When a neutral vacant tellurium site (Va(Te)) in BiSbTe₃ [No. 10] is calculated with r2SCAN+rVV10, the vacancy-induced change in total magnetic moment is 0.00 μB.

When a neutral vacant oxygen site (Va(O)) in MgZr(BO₃)₂ [No. 148] is calculated with r²SCAN, the vacancy-induced change in total magnetic moment is 0.00 μB.

We ran r2SCAN+rVV10 on a neutral vacant calcium site (Va(Ca)) in Ca₅MgO₆ [No. 12] and found that its vacancy-induced change in total magnetic moment is 1.74 μB.

We ran r2SCAN+rVV10 on a neutral Se vacancy in SiAs4Se8 [F-43m] and found that its vacancy-induced change in total magnetic moment is 0.00 μB.

When a neutral vacant cadmium site (Va(Cd)) in chalcopyrite cadmium germanium diphosphide [No. 122] is calculated with r2SCAN+rVV10 (remark: unsure), the vacancy-induced change in total magnetic moment is 0.00 μB.

When a neutral vacant cobalt site (Va(Co)) in MoCoPt₂ [No. 123] is calculated with r²SCAN, the vacancy-induced change in total magnetic moment is 3.43 μB.

We ran r²SCAN on a neutral N vacancy in Zr4InN2 [Cmcm] and found that its vacancy-induced change in total magnetic moment is 0.00 μB.

We ran r2SCAN+U on a neutral vacant oxygen site (Va(O)) in ScCrTeO₆ [No. 163] and found that its vacancy-induced change in total magnetic moment is 0.00 μB.

We ran r²SCAN on a neutral vacant oxygen site (Va(O)) in Al₂IrO₆ [No. 150] and found that its vacancy-induced change in total magnetic moment is 1.03 μB.

When a neutral vacant sulfur site (Va(S)) in Cd₄SiS₆ [No. 9] is calculated with r²SCAN, the vacancy-induced change in total magnetic moment is 0.00 μB.

We ran r²SCAN on a neutral vacant oxygen site (Va(O)) in V₃Si₂O₈ [No. 14] and found that its vacancy-induced change in total magnetic moment is 0.00 μB.

When a neutral Bi vacancy in Cs2BiSb2 [Fmmm] is calculated with r2SCAN+rVV10, the vacancy-induced change in total magnetic moment is 1 μB.

When a neutral vacant selenium site (Va(Se)) in AgCuCdSnSe₄ [No. 82] is calculated with r²SCAN, the vacancy-induced change in total magnetic moment is 0.00 μB.

We ran r²SCAN on a neutral C vacancy in Hf3Al4C6 [R-3m] and found that its vacancy-induced change in total magnetic moment is 0.00 μB.

We ran r2SCAN+rVV10 on a neutral Te vacancy in CdZn2Te3 [Cc] and found that its vacancy-induced change in total magnetic moment is 0.00 μB.

When a neutral vacant palladium site (Va(Pd)) in ScPd₆Bi [No. 225] is calculated with r²SCAN, the vacancy-induced change in total magnetic moment is 0.00 μB.

When a neutral vacant aluminum site (Va(Al)) in cubic aluminium arsenide is calculated with r2SCAN+rVV10, the vacancy-induced change in total magnetic moment is 2.92 μB.

We ran r²SCAN on a neutral Sc vacancy in zircon-type ScVO4 [I41/amd] and found that its vacancy-induced change in total magnetic moment is 1 μB.

We ran r²SCAN on a neutral O vacancy in HfZrO4 [P-4m2] and found that its vacancy-induced change in total magnetic moment is 0.00 μB.

We ran r2SCAN+rVV10 on a neutral Ag vacancy in AgBiTe2 [R-3m] and found that its vacancy-induced change in total magnetic moment is 0.00 μB.

We ran r2SCAN+rVV10 on a neutral vacant selenium site (Va(Se)) in KSb₂Se₄ [No. 2] and found that its vacancy-induced change in total magnetic moment is 0.00 μB.

We ran r2SCAN+rVV10 on a neutral vacant selenium site (Va(Se)) in Cs₄HfSe₄ [No. 121] and found that its vacancy-induced change in total magnetic moment is 0.00 μB.

When a neutral vacant sulfur site (Va(S)) in ZnBe₂S₃ [No. 43] is calculated with r²SCAN, the vacancy-induced change in total magnetic moment is 0.00 μB.

When a neutral O vacancy in Lu2PdO4 [Cmce] is calculated with r²SCAN, the vacancy-induced change in total magnetic moment is 0.00 μB.

We ran r²SCAN on a neutral vacant oxygen site (Va(O)) in TiVO₃ [No. 148] and found that its vacancy-induced change in total magnetic moment is 0.00 μB.

When a neutral vacant magnesium site (Va(Mg)) in BaMg₂Bi₂ [No. 164] is calculated with r²SCAN, the vacancy-induced change in total magnetic moment is 0.80 μB.

We ran r²SCAN on a neutral O vacancy in Ba2NpNbO6 [C2/m] and found that its vacancy-induced change in total magnetic moment is 0.00 μB.

We ran r²SCAN on a neutral vacant nitrogen site (Va(N)) in YTaN₂ [No. 166] and found that its vacancy-induced change in total magnetic moment is 0.00 μB.

When a neutral S vacancy in CaBi2S4 [R-3m] is calculated with HSE06+D3, the vacancy-induced change in total magnetic moment is 0.00 μB.

When a neutral vacant vanadium site (Va(V)) in erbium vanadate (ErVO₄) [No. 88] is calculated with r²SCAN (remark: 4f moments left out), the vacancy-induced change in total magnetic moment is 1 μB.

We ran r2SCAN+U on a neutral vacant tellurium site (Va(Te)) in FeCrTeO₆ [No. 102] and found that its vacancy-induced change in total magnetic moment is 6 μB.

When a neutral vacant nitrogen site (Va(N)) in CaCoN [No. 131] is calculated with r²SCAN, the vacancy-induced change in total magnetic moment is 0.44 μB.